Computed values

Crystal	Symmetry	measured	Method	Result
trirutile iron tellurate	-	Néel temperature 201 K (trirutile)	r2SCAN	Néel temperature T_N 228 K; MFA critical temperature T_c 368 K; T_CW -517 K; bandwidth of the spin-wave dispersion 46 meV; maximum magnon velocity 11 km s⁻¹
Mn₃Nb₆O₁₁	P3̄m1, No. 164	-	r2SCAN	Néel temperature T_N 83 K; MFA critical temperature T_c 155 K; T_CW -195 K; bandwidth of the spin-wave dispersion 25 meV; maximum magnon velocity 2.8 km s⁻¹; slowest spin-wave velocity v_sw 1.5 km s⁻¹